## LaScSi (No. 139)
r2SCAN meta-GGA results
resistivity times mean free path along worst axis: 64.5 ×10⁻¹⁶ Ω m²
spin polarisation of current: 50 %